First-principles data

Calculations on the hexagonal Ag-Ru compound AgRu(11-20) surface (P-6m2, no. 187) (d_slab = 4.0 Å) with RPBE (remark: doubtful: it includes the strain energy of another functional's geometry) yield a surface energy of 1.28 J/m².

Calculations on the trigonal Ga₃PAsSb(11-20) surface (P3m1, no. 156) (d_slab = 8.1 Å) with GGA-PBEsol yield an ionization energy of 4.88 eV.

Calculations on the (100) surface plane of tetragonal lanthanum bismuth aluminum oxide (LaBiAl₂O₆) (I-42m, no. 121) (d_slab = 8.1 Å) with DFT-LDA (remark: doubtful: it includes the strain energy of another functional's geometry) yield a surface energy of 1.53 J/m².

Calculations on triclinic Si₃GeN₄O₂ (P1, no. 1) with DFT-LDA yield a calculated band gap of 4.33 eV.

Calculations on monoclinic indium gallium antimonide (InGaSb₂) (Cm, no. 8) with GGA-PBE yield a calculated band gap of 0.00 eV. In experiments on Ga0.5In0.5Sb (alloy, F-43m), the band gap is 0.43 eV.

Calculations on the (101) surface plane of tetragonal tantalum silicide (Ta₂Si) (I4/mcm, no. 140) (d_slab = 9.7 Å) with GGA-PBE (remark: doubtful: it includes the strain energy of another functional's geometry) yield a surface energy of 2.71 J/m².

Calculations on rhombohedral lithium rhenium chloride (Li₂ReCl₆) (R-3, no. 148) with PBE+D3(BJ) (remark: doubtful) yield a hole mass (harmonic mean over directions) of 2.323 m_e.

With r2SCAN meta-GGA, we obtain for the monoclinic GeSiO₄(010) surface (P2₁/c, no. 14) (d_slab = 8.7 Å) an electron affinity of 5.45 eV.

Calculations on a sheet of α-SnO (P4/nmm) (1 layer) with DFT-LDA yield an electron affinity of 2.49 eV. When SnO (P4/nmm) is measured, the electron affinity is 3.8 eV (printed film about 4 nm thick, UPS).

Calculations on the (010) surface of YSc2N3 (Immm) (7.0 Å film) with HSE06 hybrid DFT yield an ionization energy of 3.92 eV.

Calculations on the neutral Si vacancy (V_Si) (next to 3 Mo, 5 Si and 2 W) in orthorhombic tungsten molybdenum silicide (WMoSi₄) (Cmmm, no. 65) (simulation box of 36 atoms) with GGA-PBE yield a density of states within about 0.4 eV of the Fermi level of 0.310 states/eV per atom.

With MS2, we obtain for a free-standing 2D crystal of Tl₄HF₃ (remark: doubtful) an electron affinity of 2.58 eV.

Calculations on the NiAs-type MnTe(11-20) surface (d_slab = 4.2 Å) with GGA-PBE (remark: not the ground state) yield a surface energy of 0.20 J/m².

With GGA-PBEsol, we obtain for neutral interstitial Cu (Cuᵢ) in monoclinic calcium zinc fluoride (CaZnF₄) (C2/c, no. 15) (vs. pure elements, 24 atoms/cell) (remark: doubtful: it relaxed to a cell whose proportions differ from the given one's by over 8%) a formation energy of 4.37 eV.

With DFT-LDA, we obtain for ilmenite MgSnO₃ a formation energy of -2.28 eV per atom.

Calculations on the (101) surface of tetragonal Fe2B (I4/mcm) (6.4 Å film) with GGA-PBEsol yield a mean distance to the nearest neighbour of 2.049 Å, a distance between the film's outermost nuclei of 5.221 Å and a shortest distance between two atoms of 1.964 Å.